First-principles data

PET-OMat-S (machine-learned potential) run on TiPtSi2 (Pmmm), uniaxial strain ε = -3.6% along [010] finished: strain energy = -6.084 meV per atom, uniaxial stress (+ tensile, − compressive) = 5.769 GPa
DFT (PBE) run on VSSe, sheet finished: magnetization M = 0.33 Bohr magnetons per atom
SevenNet-l3i5 (machine-learned potential) run on Mn3FeF8 (P2/m) finished: polycrystalline shear modulus in the Voigt-Reuss-Hill approximation = 25.31 GPa, Young's modulus (Voigt–Reuss–Hill average) = 68.49 GPa, νH = 0.353, longitudinal sound velocity vl (polycrystalline) = 5.408 km s⁻¹, polycrystalline transverse sound velocity = 2.577 km s⁻¹, θD^el = 362.1 K
DFT-LDA run on Fe3CoB2 (Fmm2), under biaxial strain of -1.6% in the (010) plane finished: mean atomic volume = 8.1 Å^3/atom